RPBE//rev-vdW-DF2 run on reaction RhCl(PF₃)₂* + B* → Rh(PF₃)₂* + BCl* on the Rh(111) surface (remark: this method puts whole depositions too far uphill) finished: ΔE of reaction with adsorbates at infinite separation = -0.88 eV
rev-vdW-DF2 run on reaction Al(C2H5)2(Cp)* → Al(C2H5)2* + (Cp)* on Al-terminated Al3Ti(110) (remark: this method puts whole depositions too far uphill) finished: ΔE of reaction with adsorbates at infinite separation = -0.44 eV
rev-vdW-DF2 run on dissociation step *NH₂NH → *NH₂ + *NH on the (111) facet of Cu (remark: not checked against measurements) finished: ΔE of reaction with adsorbates at infinite separation = -0.60 eV
r²SCAN+rVV10//rev-vdW-DF2 run on surface reaction Mo(CO)₃(ads) → Mo(CO)₂(ads) + CO(ads) on Mo/N-terminated β-Mo₂N(001) (remark: this method puts whole depositions too far uphill; the surface itself rearranges) finished: ΔE of reaction with adsorbates at infinite separation = -0.62 eV
optB88-vdW//rev-vdW-DF2 run on bond scission in adsorbed CH₃CH₂CH₂CH₂ yielding CH₃CH₂CH₂CH* + H* on the Ni/Si termination of NiSi(010) (Miller indices for b < a < c) (remark: not checked against measurements) finished: ΔE of reaction with adsorbates at infinite separation = -0.03 eV
HSE06-D3(BJ)//r²SCAN+rVV10 run on a-Si₃N₄ (4.3 F nm⁻², 4.3 NH nm⁻²), etch step F2(g) → F (on a further H) + F (on a further N), with the surface's N-H parted, which frees HF (the first reaction of F2 near the Si-N back bond of (*N)3SiF), at a site with one N that starts bonded to Si at 1.74, Si at 1.77 and Si at 1.79 Å, 1.16 nm² cell (remark: not checked against measurements; its edge-sharing tetrahedra may be unusually reactive; one patch of a glass that a learned potential made; one site of one small amorphous model; the surface is metastable, as it has a lower form) finished: product energy minus the sum of the isolated reactant energies = -1.95 eV
r²SCAN+rVV10//rev-vdW-DF2 run on CCCC(ads) → CCC(ads) + C(ads) on Al-terminated Al₃Ta(110) (remark: not checked against measurements) finished: ΔE of reaction with adsorbates at infinite separation = -0.81 eV
optB88-vdW//rev-vdW-DF2 run on (CH₃)₃CNH(a) → (CH₃)₃CN(a) + H(a) on the Si-terminated (110) face of Mo₃Si (remark: not checked against measurements) finished: ΔE of reaction with adsorbates at infinite separation = 0.22 eV